DFT results

Calculations on V_O with added H near the a-SiO₂/a-InGaZnO₄ interface (6.3 Å into the amorphous InGaZnO4 from interface 2) with r²SCAN (remark: one site in one model; shallow levels aren't counted; the passivant doesn't stay bonded at the defect) yield a stable charge across the gap of amorphous InGaZnO4 of 3 e.
Calculations on V_O with added Cl near the a-Al₂O₃/a-InGaZnO₄ interface (0.7 Å into the amorphous InGaZnO4 from interface 2) with HSE06 (remark: one site in one model; shallow levels aren't counted) yield a stable charge across the gap of amorphous InGaZnO4 of 1 e.